DFT results

According to r2SCAN+rVV10, the reaction Hhfac → hfac* + H* (by O-H scission, opening one of the surface's Si-O bonds; Hhfac = hexafluoroacetylacetone (enol)) on methylated amorphous SiO2 (a model of SiOCH), with 2.8 Si-CH3 and 1.4 OH per nm² (1.45 nm² cell) (remark: one patch of a glass that a learned potential made; the slab may have a lower form) has a H–O separation at the saddle point for the bond that forms of 1.08 Å, an O–Si separation at the saddle point for the bond that forms of 2.03 Å, an O–H separation at the saddle point for the bond that breaks of 1.43 Å, an O–Si separation at the saddle point for the bond that breaks of 1.79 Å and a lower bound on the imaginary frequency along the reaction coordinate at the transition state of 70 cm-1. According to PBEsol (partly with r2SCAN force constants) + T-matrix and Boltzmann transport, S_{Si} in Si (1E20 defects/cc, defect charge +2, free-carrier scattering off) (remark: the same calculation in r2SCAN missed its lab check on dopants that give free carriers; from a small supercell, whose images affect the defect strongly) has an average inverse relaxation time for phonon-defect scattering at 1 THz of 0.034 ns⁻¹, an average inverse relaxation time for phonon-defect scattering at 1.5 THz of 0.18 ns⁻¹, an average inverse relaxation time for phonon-defect scattering at 2 THz of 0.64 ns⁻¹, an average inverse relaxation time for phonon-defect scattering at 3 THz of 9.5 ns⁻¹, an average inverse relaxation time for phonon-defect scattering at 4 THz of 49 ns⁻¹ and an average inverse relaxation time for phonon-defect scattering at 6 THz of 26 ns⁻¹.